InGaAl2N4 (P-6m2), at 2 GPa by PBE+D3(BJ)-ATM → hole mass (harmonic mean over directions) 0.603 m_e
Hf3TiN4 (Pm-3m), +3% biaxial strain parallel to (001) by DFT (PBEsol) → volume 11 Å³/atom
ZrTiS4 (P-3m1), +2% biaxial strain in the (0001) plane by PBE+D3(BJ) → lowest optical phonon at the zone centre (negative if imaginary) 35.41 cm⁻¹
CoCuAl2 (P4/mmm) by DFT (PBEsol) → bulk modulus 158 GPa